At the r2SCAN+rVV10 level, Ba2CuHgO4 [P4/mmm] shows a density of 7.00 g/cm³, an energy above competing phases of -23 meV/atom and a cohesive energy of 4.47 eV/atom.